DFT results

We ran DFT (PBEsol) on randomly placed Ni atoms on Si sites in Ni2Si (space group Pnma) (6.2 per 100 lattice sites, or 19% of the Si sites, begun with parallel moments) and found that its root-mean-square displacement of the atoms from their lattice sites is 0.16 Å and its largest principal strain against the perfect crystal at equal volume (in any cell, uncertain by up to 2 points) is 1.9 %.